First-principles data

r²SCAN predicts that wz-AlN with a cation-site In concentration of 8.33% (biaxially strained (0%) (0001) film, single Al44In4N48 SQS, coherent polarization reversal through the layered hexagonal phase) (remark: the same calculation in r2SCAN+rVV10 missed its lab check; real films switch at far lower fields) has an intrinsic coercive field from the path's steepest slope (forward) of 38.8 MV/cm and an intrinsic coercive field from the path's steepest slope (backward) of 38.8 MV/cm.
DFT-LDA gives wurtzite Al0.75Sc0.25N with Gd on 8.33% of the cation sites (stress-free, one quasi-random Al32Sc12Gd4N48 cell, uniform polarization reversal through the layered hexagonal structure) (remark: the same calculation in r2SCAN+rVV10 missed its lab check; real films switch at far lower fields) an intrinsic coercive field from the path's steepest slope (forward) of 13.7 MV/cm and an intrinsic coercive field from the path's steepest slope (backward) of 12.7 MV/cm.
DFT-LDA gives polar orthorhombic (Pca21) Hf0.5Zr0.5O2 with Ce on 6.25% of the cation sites (stress-free, one quasi-random Hf15Zr15Ce2O64 cell, uniform polarization reversal through the tetragonal structure) (remark: the same calculation in r2SCAN+rVV10 missed its lab check; real films switch at far lower fields) an intrinsic coercive field from the path's steepest slope (forward) of 11.8 MV/cm and an intrinsic coercive field from the path's steepest slope (backward) of 11.4 MV/cm.
r²SCAN predicts that polar orthorhombic (Pca21) HfO2 with Cd on 3.12% of the cation sites and compensating vacancies on 1.56% of the O sites (zero stress, single Hf31CdO63 SQS, homogeneous polarization switching via Pbcm, O ions crossing the cation planes) (remark: the same calculation in r2SCAN+rVV10 missed its lab check; real films switch at far lower fields) has an intrinsic coercive field from the path's steepest slope (forward) of 18.8 MV/cm and an intrinsic coercive field from the path's steepest slope (backward) of 18.8 MV/cm.
GGA-PBEsol predicts that Pca2₁ ZrO2 with 3.12% Y on cation sites and 1.56% F on anion sites (cell relaxed to zero stress, single Zr31YO63F SQS, all units switched together via the tetragonal structure) (remark: the same calculation in r2SCAN+rVV10 missed its lab check; real films switch at far lower fields) has an intrinsic coercive field from the path's steepest slope (forward) of 10.3 MV/cm and an intrinsic coercive field from the path's steepest slope (backward) of 10.1 MV/cm.
r²SCAN predicts that polar orthorhombic (Pca21) Hf0.5Zr0.5O2 with La on 6.25% of the cation sites and compensating vacancies on 1.56% of the O sites ((111) epitaxial film, biaxial strain of +1%, alloy modelled by one Hf15Zr15La2O63 SQS, spatially uniform switching via a tetragonal structure) (remark: the same calculation in r2SCAN+rVV10 missed its lab check; the tetragonal structure is no minimum here, so the path may pass by others; real films switch at far lower fields) has an intrinsic coercive field from the path's steepest slope (forward) of 9.3 MV/cm and an intrinsic coercive field from the path's steepest slope (backward) of 5.9 MV/cm.
r²SCAN+rVV10 gives Pca2₁ Hf0.5Zr0.5O2 with Lu on 12.5% and Ta on 12.5% of the cation sites (zero stress, single Hf12Zr12Lu4Ta4O64 SQS, homogeneous polarization switching via Pbcm, O ions crossing the cation planes) (remark: this method missed its lab check; real films switch at far lower fields) an intrinsic coercive field from the path's steepest slope (forward) of 16.2 MV/cm and an intrinsic coercive field from the path's steepest slope (backward) of 16.8 MV/cm.
DFT-LDA predicts that polar orthorhombic (Pca21) HfO2 with Sr on 3.12% of the cation sites and compensating vacancies on 1.56% of the O sites ((111) film with ε_xx = ε_yy = -2% in the film plane, one Hf31SrO63 SQS supercell, homogeneous reversal, former spacer layers carrying the polarization afterwards and former polar layers acting as spacers) (remark: the same calculation in r2SCAN+rVV10 missed its lab check; real films switch at far lower fields) has an intrinsic coercive field from the path's steepest slope (forward) of 13.4 MV/cm and an intrinsic coercive field from the path's steepest slope (backward) of 9.0 MV/cm.
GGA-PBEsol predicts that polar orthorhombic (Pca21) HfO2 with Sb on 18.8% of the cation sites and compensating vacancies on 4.69% of the O sites (zero stress, single Hf26Sb6O61 SQS cell, homogeneous polarization switching with polar and spacer layers interchanged) (remark: the same calculation in r2SCAN+rVV10 missed its lab check; another path to the same state is lower; real films switch at far lower fields) has an intrinsic coercive field from the path's steepest slope (forward) of 8.9 MV/cm and an intrinsic coercive field from the path's steepest slope (backward) of 3.3 MV/cm.
GGA-PBEsol predicts that Pca2₁ HfO2 with 6.25% Ce on the cation sites ((111) epitaxial film, biaxial strain of 0%, alloy modelled by one Hf30Ce2O64 SQS, spatially uniform switching by oxygen transit through the metal planes, via Pbcm) (remark: the same calculation in r2SCAN+rVV10 missed its lab check; real films switch at far lower fields) has an intrinsic coercive field from the path's steepest slope (forward) of 17.9 MV/cm and an intrinsic coercive field from the path's steepest slope (backward) of 18.0 MV/cm.
r²SCAN+rVV10 gives hexagonal wurtzite GaN (stress-free, uniform polarization reversal through the layered hexagonal structure) (remark: this method missed its lab check; real films switch at far lower fields) an intrinsic coercive field from the path's steepest slope (forward) of 40.7 MV/cm and an intrinsic coercive field from the path's steepest slope (backward) of 40.8 MV/cm.
GGA-PBEsol gives polar orthorhombic (Pca21) Hf0.5Zr0.5O2 with Ca on 3.12% of the cation sites and compensating vacancies on 1.56% of the O sites ((111) epitaxial film, biaxial strain of +3%, alloy modelled by one Zr16Hf15CaO63 SQS, spatially uniform switching by oxygen transit through the metal planes, via Pbcm) (remark: the same calculation in r2SCAN+rVV10 missed its lab check; real films switch at far lower fields) an intrinsic coercive field from the path's steepest slope (forward) of 17.6 MV/cm and an intrinsic coercive field from the path's steepest slope (backward) of 17.7 MV/cm.